Simulation summary

## low-density amorphous InGaZnO4 (5.53 g/cm³), O atom (bonded to 3 In and 1 Ga; to 3 In without the defect; 3.59 Å from the defect) at interstitial H (charge -1; as H on metal; nearest metals Zn at 1.6 Å, Zn at 1.7 Å, In at 3.2 Å, In at 3.4 Å and Zn at 3.4 Å)
LAK on r2SCAN geometries results
remark: such values missed their lab check; a learned potential made the glass; usually not the lowest form at this charge
¹⁷O quadrupolar coupling constant C_Q: -3.21 MHz